The reaction RuCp2 → C10H9Ru* + H* (by C-H scission, with the H going to the surface's N; RuCp2 = bis(cyclopentadienyl)ruthenium) at a full inhibitor layer of pyridine (bound by pyridine → C5H4N* + ½ H2; 4.5 per nm²), less one molecule per cell, on bare TiN(100) (1.78 nm² cell, gas at 10 Pa) was studied in transition-state theory on r2SCAN+rVV10 (remark: not checked against measurements; a higher saddle may lie on the way; an unconfirmed saddle; other bonds change too; the inhibitors move aside, over an unknown barrier; the product can fall back, so it assumes a further step that takes 1 s; with estimated vibrations), where its log10 of the net turnover frequency in s⁻¹ at 150 °C, neglecting competing reactions equals -26.5, its log10 of the net turnover frequency in s⁻¹ at 250 °C, neglecting competing reactions equals -23.8 and its log10 of the net turnover frequency in s⁻¹ at 350 °C, neglecting competing reactions equals -21.9.

The reaction [C6H5N]H* + Hf(NMe2)4 → [C6H5N]Hf(NMe2)3* + HNMe2 (Hf(NMe2)4 = tetrakis(dimethylamido)hafnium) at a full inhibitor layer of aniline (bound by aniline → C6H6N* + H*; 4.5 per nm²), less one molecule per cell, on bare C54-phase TiSi₂(001) (A = 1.57 nm², P = 10 Pa) was studied in transition-state theory on r2SCAN+rVV10 (remark: not checked against measurements; other bonds change too; the slab has a lower form; with estimated vibrations), where its log10 of the net turnover frequency in s⁻¹ at 150 °C, neglecting competing reactions equals -15.9, its log10 of the net turnover frequency in s⁻¹ at 250 °C, neglecting competing reactions equals -14.2 and its log10 of the net turnover frequency in s⁻¹ at 350 °C, neglecting competing reactions equals -13.1.

The reaction C3H9OSi* + H2O → C3H10OSi + OH* at a full inhibitor layer of (dimethylamino)trimethylsilane (bound by SiMe3(NMe2) + H* → SiC3H9* + C2H7N; 2.8 per nm²) on Cu2O(100) with 5.6 bridging OH per nm² (a model of copper's native oxide) (1.43 nm² cell, gas at 10 Pa) was studied in transition-state theory on HSE06-D3(BJ)//r2SCAN+rVV10 (remark: r2SCAN+rVV10 missed its lab check on layers' densities and losses; no saddle was found), where its log10 of the net turnover frequency in s⁻¹ at 150 °C, neglecting competing reactions equals -8.2, its log10 of the net turnover frequency in s⁻¹ at 250 °C, neglecting competing reactions equals -6.2, its log10 of the net turnover frequency in s⁻¹ at 350 °C, neglecting competing reactions equals -4.8 and its log10 of the net turnover frequency in s⁻¹ at 450 °C, neglecting competing reactions equals -3.8.

Within transition-state theory on optB88-vdW//r2SCAN+rVV10, the reaction O-H* + HfCl4 → O-HfCl3* + HCl at a full inhibitor layer of ethanol (bound by EtOH + OH* → C2H5O* + H2O; 5.4 per nm²), less one molecule per cell, on amorphous Al2O3 with 7.2 OH per nm² (1.11 nm² cell, gas at 10 Pa) (remark: not checked against measurements; one patch of a glass that a learned potential made; the slab has a lower form; with estimated vibrations) is found to have a log10 of the net turnover frequency in s⁻¹ at 150 °C, neglecting competing reactions of 1.5, a log10 of the net turnover frequency in s⁻¹ at 250 °C, neglecting competing reactions of 3.5 and a log10 of the net turnover frequency in s⁻¹ at 350 °C, neglecting competing reactions of 3.7.

Within transition-state theory on optB88-vdW//r2SCAN+rVV10, the reaction RuCpEt(CO)2 → Ru(C5H5)Et(CO)* + CO (RuCpEt(CO)2 = dicarbonyl(cyclopentadienyl)(ethyl)ruthenium) at a full inhibitor layer of (dimethylamino)trimethylsilane (bound by SiMe3(NMe2) + H* → SiC3H9* + C2H7N; 0.7 per nm²) on methylated a-SiO₂ slab modeling SiOCH, bearing 2.8 Si-CH₃ groups and 1.4 OH groups per nm² (A = 1.45 nm², P = 10 Pa) (remark: not checked against measurements; an unconfirmed saddle; one patch of a glass that a learned potential made; the separated products may be too high; the slab may have a lower form; with estimated vibrations) is found to have a log10 of the net turnover frequency in s⁻¹ at 150 °C, neglecting competing reactions of -19.2, a log10 of the net turnover frequency in s⁻¹ at 250 °C, neglecting competing reactions of -15.8 and a log10 of the net turnover frequency in s⁻¹ at 350 °C, neglecting competing reactions of -13.5.

The reaction AlEt3 → AlEt2* + Et* (AlEt3 = triethylaluminium) at a full inhibitor layer of aniline (bound by aniline → C6H6N* + ½ H2; 2.6 per nm²), less one molecule per cell, on bare molybdenum(110) (A = 1.54 nm², P = 10 Pa) was studied in transition-state theory on rev-vdW-DF2//r2SCAN+rVV10 (remark: not checked against measurements; an unconfirmed saddle; the product can fall back, so it assumes a further step that takes 1 s; with estimated vibrations), where its log10 of the net turnover frequency in s⁻¹ at 150 °C, neglecting competing reactions equals -0.7, its log10 of the net turnover frequency in s⁻¹ at 250 °C, neglecting competing reactions equals -0.5 and its log10 of the net turnover frequency in s⁻¹ at 350 °C, neglecting competing reactions equals -0.7.

Within transition-state theory on HSE06-D3(BJ)//r2SCAN+rVV10, the reaction O-H* + HfCl4 → O-HfCl3* + HCl at a full inhibitor layer of aniline (bound by aniline + OH* → C6H6N* + H2O; 2.7 per nm²) on model native oxide of Mo: a-MoO₃, 4.1 OH nm⁻² (A = 1.46 nm², P = 10 Pa) (remark: not checked against measurements; a structure isn't fully relaxed; from a constrained structure, not a true saddle; one patch of a glass that a learned potential made; with estimated vibrations) is found to have a log10 of the net turnover frequency in s⁻¹ at 150 °C, neglecting competing reactions of 3.9, a log10 of the net turnover frequency in s⁻¹ at 250 °C, neglecting competing reactions of 4.1 and a log10 of the net turnover frequency in s⁻¹ at 350 °C, neglecting competing reactions of 3.9.

Within transition-state theory on r2SCAN+rVV10, the reaction Mo(CO)6 → Mo(CO)5* + CO* at a full inhibitor layer of octylphosphonic acid (bound by OctPO3H2 → PC8H18O3* + ½ H2; 5.4 per nm²) on bare W(110) (1.48 nm² cell, gas at 10 Pa) (remark: not checked against measurements; from a constrained structure, not a true saddle; the final products' energy is unknown; the inhibitors move aside, over an unknown barrier; with estimated vibrations) is found to have a log10 of the net turnover frequency in s⁻¹ at 150 °C, neglecting competing reactions of -102.0, a log10 of the net turnover frequency in s⁻¹ at 250 °C, neglecting competing reactions of -83.0 and a log10 of the net turnover frequency in s⁻¹ at 350 °C, neglecting competing reactions of -70.1.

Within transition-state theory on rev-vdW-DF2//r2SCAN+rVV10, the reaction MoCl5 → MoCl4* + Cl* at a full inhibitor layer of acetylacetone (enol) (bound by Hacac + OH* → C5H7O2* + H2O; 3.0 per nm²) on hydroxylated m-ZrO₂(1̄11) surface (4.5 bridging OH/nm²) (A = 1.33 nm², P = 10 Pa) (remark: not checked against measurements; an unconfirmed saddle; the adsorbed precursor is ionized, so this holds only at about one per cell; the product can fall back, so it assumes a further step that takes 1 s; with estimated vibrations) is found to have a log10 of the net turnover frequency in s⁻¹ at 250 °C, neglecting competing reactions of -19.4, a log10 of the net turnover frequency in s⁻¹ at 400 °C, neglecting competing reactions of -18.2 and a log10 of the net turnover frequency in s⁻¹ at 550 °C, neglecting competing reactions of -17.4.

The reaction PhSH → S* + C6H5* + H* (in which further bonds part too; PhSH = benzenethiol) on bare ruthenium(0001) (A = 1.01 nm², P = 10 Pa) was studied in transition-state theory on optB88-vdW//r2SCAN+rVV10 (remark: r2SCAN+rVV10 missed its lab check on sticking probabilities; other bonds change too; with estimated vibrations), where its log10 of the net turnover frequency in s⁻¹ at 150 °C, neglecting competing reactions equals 4.4, its log10 of the net turnover frequency in s⁻¹ at 250 °C, neglecting competing reactions equals 4.3, its log10 of the net turnover frequency in s⁻¹ at 350 °C, neglecting competing reactions equals 4.3 and its log10 of the net turnover frequency in s⁻¹ at 450 °C, neglecting competing reactions equals 4.3.

Within transition-state theory on HSE06-D3(BJ)//r2SCAN+rVV10, the reaction CH3O3S* + H* → MeSO3H at a full inhibitor layer of methanesulfonic acid (bound by MeSO3H + NH2* → CH3SO3* + NH3; 3.4 per nm²) on amorphous Si3N4 with 4.3 NH2 and 4.3 NH per nm² (1.16 nm² cell) (remark: r2SCAN+rVV10 missed its lab check on layers' densities and losses; a lower path may exist; its edge-sharing tetrahedra may be unusually reactive; one patch of a glass that a learned potential made; the loss may only thin the layer; the slab has a lower form) is found to have a log10 of the net turnover frequency in s⁻¹ at 150 °C, neglecting competing reactions of -33.5, a log10 of the net turnover frequency in s⁻¹ at 250 °C, neglecting competing reactions of -23.6, a log10 of the net turnover frequency in s⁻¹ at 350 °C, neglecting competing reactions of -16.9 and a log10 of the net turnover frequency in s⁻¹ at 450 °C, neglecting competing reactions of -12.1.

The reaction O-H* + Ru(tmm)(CO)3 → O-Ru(CO)3(tmm·H)* (Ru(tmm)(CO)3 = tricarbonyl(trimethylenemethane)ruthenium) at a full inhibitor layer of (dimethylamino)trimethylsilane (bound by SiMe3(NMe2) + H* → SiC3H9* + C2H7N; 2.5 per nm²), less one molecule per cell, on amorphous HfO2 with 6.7 OH per nm² (1.19 nm² cell, gas at 10 Pa) was studied in transition-state theory on r2SCAN+rVV10 (remark: not checked against measurements; one patch of a glass that a learned potential made; the product can fall back, so it assumes a further step that takes 1 s; with estimated vibrations), where its log10 of the net turnover frequency in s⁻¹ at 150 °C, neglecting competing reactions equals -15.1, its log10 of the net turnover frequency in s⁻¹ at 250 °C, neglecting competing reactions equals -13.0 and its log10 of the net turnover frequency in s⁻¹ at 350 °C, neglecting competing reactions equals -13.1.

Within transition-state theory on r2SCAN+rVV10, the reaction SiH4 → SiH3* + H* on p(2×2) asymmetric-dimer structure of clean Si(100) (A = 1.18 nm², P = 10 Pa) (remark: this method missed its lab check on sticking probabilities; a lower path may exist) is found to have a log10 of the net turnover frequency in s⁻¹ at 150 °C, neglecting competing reactions of 3.4, a log10 of the net turnover frequency in s⁻¹ at 250 °C, neglecting competing reactions of 3.1, a log10 of the net turnover frequency in s⁻¹ at 350 °C, neglecting competing reactions of 2.9 and a log10 of the net turnover frequency in s⁻¹ at 450 °C, neglecting competing reactions of 2.7.

Within transition-state theory on ωB97M-V//r2SCAN+rVV10, the reaction O-H* + MoO2(acac)2 → O-MoO(OH)(acac)2* (MoO2(acac)2 = bis(acetylacetonato)dioxomolybdenum) on amorphous TiO2 with 4.1 OH per nm² (1.46 nm² cell, gas at 10 Pa) (remark: r2SCAN+rVV10 missed its lab check on sticking probabilities; a higher saddle may lie on the way; a lower path may exist; a lower, reacted state exists; one patch of a glass that a learned potential made; the product can fall back, so it assumes a further step that takes 1 s; with estimated vibrations) is found to have a log10 of the net turnover frequency in s⁻¹ at 150 °C, neglecting competing reactions of -9.3, a log10 of the net turnover frequency in s⁻¹ at 250 °C, neglecting competing reactions of -8.8, a log10 of the net turnover frequency in s⁻¹ at 350 °C, neglecting competing reactions of -10.2 and a log10 of the net turnover frequency in s⁻¹ at 450 °C, neglecting competing reactions of -11.2.

The reaction Ru(EtCp)2 → Ru(EtCp)* + EtCp* (Ru(EtCp)2 = bis(ethylcyclopentadienyl)ruthenium) on bare cobalt(0001) (A = 0.84 nm², P = 10 Pa) was studied in transition-state theory on rev-vdW-DF2//r2SCAN+rVV10 (remark: this method missed its lab check on sticking probabilities; a higher saddle may lie on the way; a lower, reacted state exists; crowded by its periodic images; the product can fall back, so it assumes a further step that takes 1 s), where its log10 of the net turnover frequency in s⁻¹ at 150 °C, neglecting competing reactions equals 3.8, its log10 of the net turnover frequency in s⁻¹ at 250 °C, neglecting competing reactions equals 3.0, its log10 of the net turnover frequency in s⁻¹ at 350 °C, neglecting competing reactions equals 2.0 and its log10 of the net turnover frequency in s⁻¹ at 450 °C, neglecting competing reactions equals 0.2.

The reaction MoCl5 → MoCl4* + Cl* at a full inhibitor layer of acetic acid (bound by AcOH → C2H3O2* + ½ H2; 6.7 per nm²) on bare copper(111) (A = 1.48 nm², P = 10 Pa) was studied in transition-state theory on rev-vdW-DF2//r2SCAN+rVV10 (remark: not checked against measurements; the adsorbed precursor is ionized, so this holds only at about one per cell; the inhibitors move aside, over an unknown barrier; the product can fall back, so it assumes a further step that takes 1 s; with estimated vibrations), where its log10 of the net turnover frequency in s⁻¹ at 250 °C, neglecting competing reactions equals -7.5, its log10 of the net turnover frequency in s⁻¹ at 400 °C, neglecting competing reactions equals -8.9 and its log10 of the net turnover frequency in s⁻¹ at 550 °C, neglecting competing reactions equals -9.7.